DFT results

zb-Al0.67Sc0.33N:Ca,Hf with Ca on 4.17% and Hf on 4.17% of cation sites, fully relaxed, single Al28Sc16Hf2Ca2N48 SQS by r²SCAN+rVV10 → effective coordination number of Al 4.0, mean bond length of Al 1.918 Å, effective coordination number of Sc 4.0, mean bond length of Sc 2.076 Å, effective coordination number of Ca 4.0, mean bond length of Ca 2.259 Å
Al/V-codoped ZrO2 in the antipolar Pbca phase, 3.12 cation% Al and 3.12 cation% V, fully relaxed, single Zr30AlVO64 SQS by r²SCAN+rVV10 → effective coordination number of Al 5.6, mean bond length of Al 1.975 Å, effective coordination number of Zr 6.8, mean bond length of Zr 2.146 Å, effective coordination number of V 5.0, mean bond length of V 1.906 Å
layered hexagonal (held flat) Al0.67Sc0.33N with Y on 16.7% of the cation sites, clamped to the wurtzite phase's (0001) plane at +2% biaxial strain, one quasi-random Al24Sc16Y8N48 cell by r²SCAN+rVV10 → effective coordination number of Al 3.8, mean bond length of Al 1.938 Å, effective coordination number of Sc 4.6, mean bond length of Sc 2.115 Å, effective coordination number of Y 4.7, mean bond length of Y 2.234 Å
vacancy-compensated Si-doped Al0.75Sc0.25N in the layered hexagonal phase, kept flat, with 6.25% Si and 2.08% vacancies per cation site, epitaxial constraint: wurtzite-phase (0001), biaxial strain -3%, single quasirandom configuration, Al32Sc12Si3N48 by r²SCAN+rVV10 → effective coordination number of Al 3.2, mean bond length of Al 1.786 Å, effective coordination number of Sc 3.9, mean bond length of Sc 1.991 Å, effective coordination number of Si 3.3, mean bond length of Si 1.657 Å